- ordered In0.5Al0.5P0.5Sb0.5 [P3m1], (11-20)-oriented surface, t_film = 4.3 Å: PBE+D3 CBM depth below vacuum 3.54 eV